Compound  Symmetry  Case  Method  DOS within ~0.4 eV of EF [states/eV per atom]
TiPtSi  P63mc  neutral Ti-on-Si antisite, 36-atom cell  r2SCAN+SOC  0.493
PdNb2Se6  C2/m  -  optB88-vdW  0.229
Ru2PdNiSi4  Pm  -  HSE06  0.184
Sc2HfB6  P6/mmm  neutral Sc vacancy (V_{Sc}), calculated in a cell of 27 atoms  r2SCAN  0.218